Simulation summary

When solid Zr(C11H23N2)(C5Me5)(Me)2 (C11H23N2 has SMILES CCN=C([N-]C(C)(C)C)C(C)(C)C) (molecular crystal, SG P21/c, 4 f.u./primitive cell, disordered structure treated as ordered) is calculated with r2SCAN+rVV10//rev-vdW-DF2 (remark: the same calculation in rev-vdW-DF2 missed its lab check on differences between like compounds), the static energy of sublimation ΔE_sub, phonons and molecular vibrations excluded is 140.1 kJ mol⁻¹ and the sublimation enthalpy at 298 K, estimated as the static lattice energy magnitude minus 2RT is 135.1 kJ mol⁻¹.
When the gas-phase oxidative addition of SiH4 to PtCl2(CO) to form PtH(SiH3)Cl2(CO) is calculated with ωB97X-D3(BJ) (remark: a species has a lower, rearranged form; the bond is only partly broken in the product), the Hirshfeld atomic charge q(Pt) in the product is 0.34 e.
When a Zn atom (bonded to 4 O at 1.95 to 2.05 Å) in amorphous indium gallium zinc oxide with an atomic ratio of In:Ga:Zn = 5:1:3 (defect-free, melt-quenched sample 1) is calculated with r2SCAN with semicore states (remark: such values missed their lab check; a learned potential made the glass), the ⁶⁷Zn NQCC (C_Q) is 17.9 MHz.
When gaseous TaO2Br⁻ (doublet, anion of: bromodioxotantalum) is calculated with ωB97X-D3(BJ), the center-to-ligand Ta-O separation is 1.760 angstrom, the Ta–Br distance is 2.557 angstrom, the Br-Ta-O bond angle is 119 ° and the oxygen–tantalum–oxygen angle is 112 °.
When Si/Ti-terminated Ti5Si3(0001) with adsorbed SiH3CH3 is calculated with rev-vdW-DF2 (remark: this method missed its lab check on binding energies; the program warned about an electronic state), the harmonic free energy of adsorption at 10 Pa and 200 °C is -1.24 eV, the harmonic free energy of adsorption at 10 Pa and 300 °C is -0.98 eV and the harmonic free energy of adsorption at 10 Pa and 400 °C is -0.72 eV.
We ran PW6B95-D3(BJ)//ωB97X-D3(BJ) on the gas-phase protolysis CuI + HCOOH → Cu(HCOO) + HI (remark: the same calculation in ωB97M-V missed its lab check on transition metals' reaction enthalpies) and found that its 298 K reaction enthalpy is 87.2 kJ mol⁻¹.
When scandium-doped Hf0.5Zr0.5O2 in the polar Pca2_1 phase, Sc on 6.25% of cation sites with compensating V_O on 1.56% of O sites (single-domain (001) epitaxial film at -1% in-plane biaxial strain, single Hf15Zr15Sc2O63 SQS, 1 ∥ long axis, 3 ∥ polarization defined relative to the fluorite phase) is calculated with r2SCAN (remark: not checked against measurements), the piezoelectric modulus e33 is -0.85 C/m2, the piezoelectric modulus e31 is -1.09 C/m2, the piezoelectric modulus e32 is -1.47 C/m2, the piezoelectric modulus e15 is -0.13 C/m2 and the piezoelectric modulus e24 is 0.73 C/m2.
We ran PBEsol on rescaled r2SCAN geometries on an isolated [0001] wire in vacuum, 0.76 nm in diameter, of molybdenum phosphide (MoP) (P-6m2, #187) (10-atom Mo5P5 repeat unit, axial transport at 300 K) (remark: not checked against measurements; functionals differ widely on its moments) and found that its ballistic quantum conductance at ΔE_F = -0.2 eV is 3.86 G₀, its ballistic quantum conductance at ΔE_F = -0.1 eV is 3.55 G₀, its ballistic quantum conductance at ΔE_F = +0.1 eV is 2.55 G₀ and its ballistic quantum conductance at ΔE_F = +0.2 eV is 2.55 G₀.
We ran PW6B95-D3(BJ)//ωB97X-D3(BJ) on the gas-phase oxidative addition of N2H4 to W(CO)5 to form W(NH2)2(CO)5 (remark: the same calculation in ωB97M-V missed its lab check on transition metals' reaction enthalpies; a species has a lower, rearranged form) and found that its 298 K reaction enthalpy is -102.4 kJ mol⁻¹.
We ran CCSD(T)-corrected RPA+rSE//r2SCAN+rVV10 on NH3 on 1 ML CH3-capped Si(111) (one CH3 atop each top Si) (undissociated, 0.87 molecules/nm²) (remark: not checked against measurements) and found that its adsorption energy, negative when adsorption is favourable is -0.11 eV.
We ran HSE06 on r2SCAN+rVV10 geometries on perovskite-type SrZrO3 in which barium replaces 2 of the strontium atoms in 8 formula units (one quasi-random structure, cell and atomic positions fully optimized) (remark: not checked against measurements) and found that its formation energy relative to 0.75 perovskite SrZrO3 + 0.25 perovskite BaZrO3 is 41.5 meV per formula unit.
We ran HSE06 on an O-site vacancy in sinoite (disilicon dinitride oxide) (ground-state configuration in each charge state) (remark: not checked against measurements) and found that its formation energy relative to the unstrained crystal at -1.5% hydrostatic volume strain, defect charge 0 is -122 meV, its formation energy relative to the unstrained crystal at +1.5% hydrostatic volume strain, defect charge 0 is 122 meV, its ΔE_form (-2% biaxial strain, (001) plane, q = 0) is -453 meV, its ΔE_form (+2% biaxial strain, (001) plane, q = 0) is 403 meV, its ΔE_f (q = 0) at -1% strain under uniaxial stress along [100] is -166 meV and its ΔE_f (q = 0) at +1% strain under uniaxial stress along [100] is 154 meV.
When the aqueous cleavage of the Si-O bond of C8H24O4Si4 (SMILES C[Si]1(C)O[Si](C)(C)O[Si:1](C)(C)[O:2][Si](C)(C)O1, between its mapped atoms) by acid hydrolysis with H3O⁺ (3 further explicit waters, etchant at 1 mol/L, associative path) is calculated with ωB97M-V/SMD//B3LYP-D4 (remark: this method missed its lab check; probably too high, as the hydronium must stay beside the bond), the overall free-energy barrier ΔG‡ (25 °C, largest climb from the reactants or any earlier minimum) is 95.4 kJ mol⁻¹, the log10 of the Eyring rate constant per bond (s⁻¹) at 25 °C and 1 M etchant is -3.9 and the dilute-limit log k at 25 °C (k = second-order Eyring rate constant per bond in M⁻¹ s⁻¹) is -3.9.
We ran ωB97M-V//ωB97X-D3(BJ) on the gas-phase ion-pair formation e⁻ + GeMeBr2 → GeBr2⁻ + CH3⁺ + e⁻ (remark: not checked against measurements) and found that its thermochemical reaction threshold ΔE(0 K) is 9.40 eV.
We ran harmonic transition-state theory on r2SCAN+rVV10//rev-vdW-DF2 on the reaction CH3CCH* + O* → CH2CCH* + OH* on Mo(110) (remark: the same calculation in rev-vdW-DF2 missed its lab check on barriers) and found that its log10 of the site-normalized forward rate constant in s⁻¹ at unit coverages, 200 °C is -5.1, its log10 of the site-normalized forward rate constant in s⁻¹ at unit coverages, 300 °C is -2.0, its log10 of the site-normalized forward rate constant in s⁻¹ at unit coverages, 400 °C is 0.2 and its log10 of the reverse reaction rate per site in s⁻¹ at unit coverages and 300 °C is 9.0.
We ran r2SCAN on the hcp Ru(0001) / 3 atomic planes of O-terminated rutile RuO2(100) / hcp Ru(0001) junction (layers bottom-up, 12:5:12 surface cells, max. strain 3%, close-packed directions parallel) (remark: this method missed its lab check; an idealized interface; a layer is distorted or partly rebuilt; a lower structure may exist) and found that its W_ad between the RuO2 and the upper Ru is 4.45 J/m^2.